Computed values

r2SCAN gives an In atom (bonded to 6 O; 3.61 Å from the defect) at an O vacancy (charge +2; the missing O was bonded to 2 Ga and 2 Zn; nearest metals Ga at 2.1 Å, Zn at 2.2 Å, Zn at 2.3 Å, Ga at 2.3 Å and In at 3.4 Å) in InGaZnO4 quenched into the amorphous state at 3 K ps⁻¹ (remark: such values missed their lab check, which had only other elements; a learned potential made the glass; the sign means little, as η is near 1) a ¹¹⁵In nuclear quadrupole coupling constant (C_Q) of 216 MHz and a quadrupole asymmetry parameter η of 0.99.